Computed values

compound; space group; case; theory; remark; result
solution-phase reaction H2O + Zr(OH)3(OSiF3) → SiF3(OH) + Zr(OH)4 (solvent: water); -; 1 molar in pure water, molecules treated as undissociated, explicit solvent omitted; PBE0-D3(BJ)/SMD//B3LYP-D4; checked against only a few measurements; free-energy change ΔG from reactants to products at 25 °C 25.8 kJ/mol
the reaction AlHCl* → AlCl* + H* on Al-terminated D023-ZrAl3(110); -; -; rev-vdW-DF2; -; "length of the breaking Al-H bond in the transition state 3.19 angstrom; absolute value of the transition-state imaginary frequency, frozen slab 288 cm-1; Q_ads^TS (Bader, net) -0.95 e; ΔE_ZPE‡ for the forward reaction -0.06 eV"
tin-doped tetragonal-phase ZrO2 (P42/nmc), doping level 6.25% of cation sites; -; lattice-matched to the polar phase's (111) plane under +2% biaxial strain, own minimum-energy orientation, cation disorder from a single Zr30Sn2O64 SQS; DFT-LDA; "not checked against measurements; the tetragonal cell is distorted, and is tetragonal only on average"; ε∞ (mean) 5.47
a-SiOₓ with x = 1.5 and one extra Y atom; -; charge state 0, averaged over the lowest-energy site in each cell; r²SCAN+rVV10 on r²SCAN geometries; "not checked against measurements; the glass is a bond-switching model"; "solution energy with respect to elemental bulk Y 0.13 eV; solution energy (atomic Y reference) -4.20 eV"
ZnMgO2; Pmc21; Sn_Mg, ordered alloy; HSE06 hybrid DFT; a further charge may be stable; "highest stable charge state 2 e; q_min (lowest stable charge state) 0.00 e"
InP; F-43m; ordered alloy with Te on 1 of 8 P sites, neutral In8P7Te cell of symmetry F-43m, in tension along [111], other stresses relaxed; r2SCAN meta-GGA; -; "deformation energy ΔE at 15% strain in tension 126.4 meV/atom; deformation energy ΔE at 16.7% strain in tension 153.3 meV/atom; deformation energy ΔE at 17.5% strain in tension 165.4 meV/atom; deformation energy ΔE at 18.8% strain in tension 184.7 meV/atom; deformation energy ΔE at 20% strain in tension 202.7 meV/atom"
polar Pca2₁ phase of ZrO2 with 3.12 cat.% Sc and 3.12 cat.% V; -; zero stress, one Zr30ScVO64 SQS supercell, coherent switching path through the t-phase; r2SCAN meta-GGA; not checked against measurements; "end-point energy difference of the switching path (final minus initial) at fixed dopant arrangement -1.0 meV per formula unit; spontaneous polarisation along c, taken as half the switched charge 46.3 μC/cm2"
a-In-Ga-O (cation ratio In:Ga = 1:2); -; "In atom (with a share of the trapped electrons; neighbours O at 2.11, 2.12, 2.24 and 2.24 Å; nearest metal Ga at 2.64 Å; 1.62 Å from the defect) at an O vacancy (charge 0; the missing O was bonded to 2 In and 1 Ga; nearest metals In at 1.6 Å, Ga at 1.8 Å, In at 2.7 Å, Ga at 3.0 Å and Ga at 3.3 Å)"; r2SCAN meta-GGA; "such values missed their lab check, which had only other elements; a learned potential made the glass"; "quadrupole coupling constant C_Q of ¹¹⁵In -217 MHz; quadrupolar asymmetry parameter ηQ 0.61"